Computed values

Calculations on a-Ta₂₀.₂W₅.₆Ti₂.₂O₇₁.₉ with DFT (r2SCAN) (remark: a learned potential made the glass) yield a static dielectric constant of 18.9.
Calculations on amorphous B₀.₆₆P₀.₁₉Si₀.₁₅O₁.₇₆₅ with DFT (r2SCAN) (remark: a learned potential made the glass) yield a static dielectric constant of 3.87.
Calculations on amorphous Zn53Al24In23 oxide with r2SCAN with HSE06's shift (remark: a learned potential made the glass) yield a refractive index at 633 nm of 1.957.
With r2SCAN with HSE06's shift, we obtain for amorphous germanium-arsenic-selenium (44 at.% Ge, 24 at.% As and 32 at.% Se) (remark: a learned potential made the glass) a refractive index at 1550 nm of 3.856.
Calculations on amorphous germanium-silicon-selenium (5 at.% Ge, 35 at.% Si and 60 at.% Se) with r2SCAN with HSE06's shift (remark: a learned potential made the glass) yield a refractive index at 1550 nm of 2.262.
With r2SCAN with HSE06's shift, we obtain for amorphous Ge32As14Se54 (remark: a learned potential made the glass) a refractive index at 1550 nm of 2.874.
Calculations on a-Si₂₀.₉Al₁₂.₄Ti₂.₁O₆₄.₆ with a learned potential yield a density of 2.404 g/cm³, a number density of 70.41 atoms/nm³ and a mean coordination of the cations of 4.104.
With r2SCAN with HSE06's shift, we obtain for a-Hf₁₇.₃Zr₉.₉Lu₄.₁Ti₂.₇O₆₆ (remark: a learned potential made the glass) a calculated Tauc gap of 4.55 eV and a refractive index at 633 nm of 2.124.
With r2SCAN+rVV10, we obtain for amorphous indium-tellurium-selenium-sulfur (12 at.% In, 71 at.% Te, 6 at.% Se and 11 at.% S) (remark: a learned potential made the glass) a density of 5.560 g/cm³, a Young's modulus of 22.4 GPa, a mean coordination of 2.71 and a formation energy of -0.0696 eV/atom.
Calculations on a-Si₂₈.₄Ba₅.₂Al₃.₇O₅₂.₆N₁₀ with r2SCAN with HSE06's shift (remark: a learned potential made the glass) yield a calculated Tauc gap of 5.74 eV and a refractive index at 633 nm of 1.613.
With r2SCAN+rVV10, we obtain for a-Sn₁₄.₁In₁₃Ga₁₀O₆₂.₈ (remark: a learned potential made the glass) a density of 6.451 g/cm³, a Young's modulus of 118 GPa, a mean coordination of the cations of 5.56, a mean bond length of 2.066 Å and a formation energy of -1.82 eV/atom.
Calculations on a-Si₂₇.₃Al₉.₇B₅O₂₀.₃N₃₇.₇ with DFT (r2SCAN) (remark: a learned potential made the glass) yield a static dielectric constant of 7.64.